Computed values

Task: estimate the PBEsol result for Si: silicon with 5 H added, structure 99ad14.
Answer: energy from the start 0.05 eV